First-principles data

monoclinic Al1 La2 S6 Sc1 [P2₁/c] was studied in r²SCAN, where its C44 equals 54.5 GPa, its C55 equals 39.0 GPa, its C66 equals 39.3 GPa, its C15 equals 3.1 GPa, its C25 equals 1.9 GPa and its C35 equals -6.3 GPa.

monoclinic Al3 Si2 Zr2 [C2/m] was studied in r²SCAN, where its 450 nm reflectance equals 52 %, its 550 nm reflectance equals 51 %, its 633 nm reflectance equals 52 % and its 650 nm reflectance equals 53 %.

Within r2SCAN+rVV10, triclinic C₁₄H₁₂ClNO₃S [P1̄] is found to have an EFG tensor eigenvalue V_zz for N of -8.49 ×10²¹ V/m², a quadrupole asymmetry parameter for nitrogen of 0.44, an unsigned quadrupole coupling constant (QCC) of N of 4.19 MHz, a frequency of the uppermost N NQR line of 3.61 MHz, an EFG tensor eigenvalue V_zz for S of 5.70 ×10²¹ V/m² and a quadrupole asymmetry parameter for sulfur of 0.15.

Within r2SCAN+rVV10, hexagonal Fr2 Na1 Sb1 [P6₃/mmc] is found to have a Na–Sb nearest-neighbor distance of 3.33 Å and a Fr–Na nearest-neighbor distance of 3.94 Å.